First-principles data

When the ligand transfer F* + Hacac → acac* + HF, which hands acac to a top Y atom (originally bonded to 8 F) on YF3 (010) (surface unit cell of 1.66 nm²) is calculated with r²SCAN+rVV10, the r(O-Y) at the TS, bond formed is 2.41 Å, the r(H-F) at the TS, bond formed is 1.33 Å, the r(H-O) at the TS, bond broken is 1.06 Å, the F-Y distance at the transition state, a bond that the reaction breaks, shorter of two is 2.73 Å, the F-Y distance at the transition state, a bond that the reaction breaks, longer of two is 3.25 Å and the minimum possible magnitude of the TS imaginary frequency is 51 cm⁻¹.